{"compound": "β-tungsten", "system": "-0.5% [110] uniaxial strain", "method": "spline MEAM (force field)", "strain energy [meV per atom]": 0.258, "uniaxial stress (tension positive) [GPa]": -1.097}